Computed values

[HSE06 ΔSCF on r²SCAN geometries] indium gallium oxide (amorphous, 2 In per 1 Ga), Ga atom (neighbours O at 1.86, 1.86 and 1.88 Å; H at 1.56 Å; nearest metal Ga at 3.04 Å; 1.56 Å from the defect) at an O vacancy with one H 2.8 Å away (charge -1; as H on metal; the missing O was bonded to 2 In and 2 Ga; the metals nearest to the vacant site are In at 1.8 Å, Ga at 1.9 Å, In at 2.2 Å, Ga at 2.5 Å and Ga at 3.6 Å) (remark: not checked against measurements; a learned potential made the glass; metals trap two of the electrons, and in HSE06 such forms are almost never as stable as charge +1; includes a lasting rearrangement of the glass; without the cell's charged background, about 0.2 eV higher per unit of positive charge): Ga 2p core-level binding energy shift relative to the Ga average in the defect-free film = -0.41 eV
[LAK ΔSCF on r²SCAN geometries] gallium zinc oxide (amorphous, 2 Ga per 1 Zn), Ga atom (neighbours O at 1.83, 1.83, 1.83 and 1.89 Å; nearest metal Zn at 2.73 Å; 3.57 Å from the defect) at interstitial H (charge +1; as a hydroxyl; nearest metals Ga at 2.2 Å, Ga at 2.4 Å, Ga at 2.6 Å, Ga at 3.1 Å and Zn at 3.3 Å) (remark: not checked against measurements; a learned potential made the glass; without the cell's charged background, about 0.2 eV higher per unit of positive charge): Ga 2p core-level binding energy shift relative to the Ga average in the defect-free film = -0.13 eV